Computed values

Calculations on the Sn(Hf)–La(Hf) pair in monoclinic hafnium oxide (P21/c) with DFT-r2SCAN yield a metastable double acceptor level (2-/-) above E_v of 4.30 eV and a metastable triple acceptor level (3-/2-) above E_v of 3.65 eV. With DFT-r2SCAN, we obtain for NbBe2 (111) (Fd-3m) (outermost layer 3 Be, subsurface Nb) a work function φ of 5.11 eV. With r²SCAN+rVV10, we obtain for K6MnS4 (11-20) (P63mc) (outermost layer K, subsurface KS) a surface relaxation Δz of the outer K atoms (relative to the slab center, outward positive) of -0.05 Å. Calculations on the Ba(Zr) defect in BaZrN2 (P4/nmm) with r²SCAN with HSE06 band edges yield a double acceptor level (2-/-) above E_v of 1.40 eV and a double acceptor level (2-/-) below E_c of 0.67 eV. Calculations on the Al(C) defect in antifluorite dimagnesium carbide (in the growth that favours it most) with r²SCAN with HSE06 band edges yield a midgap formation energy of 4.24 eV. With r²SCAN+rVV10 with HSE06 band edges, we obtain for the I(Se) defect in barium triselenide (BaSe3) (P-421m) (site 4e at 0.19 0.69 0.48) a full width at half maximum of the emission band at 300 K for hole capture at charge 0 of 0.36 eV. With DFT-r2SCAN, we obtain for the (111) surface of PaPt5 (F-43m) (ending in 3 Pt over Pa) a work function φ of 5.30 eV. Calculations on InSe2 (001) (C2/m) (outermost layer Se, subsurface In, from the bulk band edges) with DFT-HSE06 yield a CBM depth below vacuum of 5.19 eV. With DFT-HSE06, we obtain for As on S's site in AgPS (Pnma) a donor level (0/+) above E_v of 0.10 eV, a donor level (0/+) below E_c of 0.79 eV, an acceptor level (-/0) above E_v of 0.74 eV and an acceptor level (-/0) below E_c of 0.15 eV. With DFT-r2SCAN, we obtain for the (001) surface of UAu2Al (Pnma) (ending in 2 Au over UAl) a surface relaxation Δz of the outer Au atoms (relative to the slab center, outward positive) of -0.22 Å. Calculations on ZnSb2F8 (C2/m) with r²SCAN+rVV10 yield a χ (monolayer) of 1.58 eV, a geometric thickness of one layer (without vdW radii) of 3.01 Å, a center-to-center distance between adjacent layers in the bulk of 4.87 Å and a shortest interatomic distance between layers of 2.81 Å. Calculations on KGeH (P21/m) with r²SCAN+rVV10 yield an exfoliation energy of 25.5 meV Å⁻², an E_exfoliation of 89 meV atom⁻¹, a monolayer ionization energy of 2.28 eV and a χ (monolayer) of 1.55 eV. With DFT-r2SCAN, we obtain for AgBS2 (110) (I-42d) (outermost layer S, subsurface AgB) a bulk CBM minus lowest unoccupied surface-state energy of 0.16 eV and an isotropic surface stress f (tensile positive) of 1.5 N/m. With DFT-r2SCAN, we obtain for the (01-12) facet of strontium arsenate (Sr3(AsO4)2) (R-3m) (outermost layer O, subsurface Sr, O and As) a mean surface energy γ of 0.86 J m-2, an occupied surface-state level above the bulk VBM of 0.74 eV and an average isotropic surface stress (positive = tensile) of 1.1 N/m. With r²SCAN+U, we obtain for Sr2Mn2SnO8 (100) (C2/m) (outermost layer Sr, subsurface 4 O) an isotropic surface stress f (tensile positive) of -0.3 N/m. With DFT-HSE06, we obtain for a configurationally random alloy of WTeSe (P63/mmc) a calculated electronic band gap E_g with SOC included of 1.31 eV, a calculated direct band gap of 1.72 eV and a calculated bandgap bowing coefficient b of 0.02 eV. With DFT-r2SCAN, we obtain for Ti4VRh3 (100) (I4/mmm) (outermost layer Ti4VRh3, subsurface Ti4VRh3) an isotropic surface stress f (tensile positive) of 2.6 N/m. With DFT-r2SCAN, we obtain for a configurationally random alloy of InScO3 (Ia-3) an average indium–oxygen nearest-neighbour (NN) separation of 2.18 Å and an average scandium–oxygen nearest-neighbour (NN) separation of 2.13 Å. Calculations on the (001) surface of TbRh2Si2 (I4/mmm) (ending in half a plane of Tb over Si) with DFT-r2SCAN yield an isotropic surface stress f (tensile positive) of 0.6 N/m. With r²SCAN+rVV10, we obtain for InSiS3 (0001) (P-31m) (outermost layer 3 S, subsurface Si) a surface energy per unit area of 0.14 J m-2. With DFT-r2SCAN, we obtain for GdRh3B2 (11-21) (P6/mmm) (outermost layer a half layer of Rh, subsurface GdRh2B2) a surface relaxation Δz of the outer Rh atoms (relative to the slab center, outward positive) of -0.34 Å. Calculations on Cu2HfTe3 (100) (C2/m) (outermost layer Cu, subsurface Te, from the bulk band edges) with DFT-r2SCAN yield a CBM depth below vacuum of 4.33 eV. With DFT-r2SCAN, we obtain for VAuGa (101) (P4/nmm) (outermost layer Ga, subsurface V) a work function φ of 4.05 eV. Calculations on Rh/Si site exchange in Er2RhSi3 (P63/mmc) (charge: 0) with DFT-r2SCAN yield a formation energy of a pair of neighbouring anti-site defects of 1.48 eV.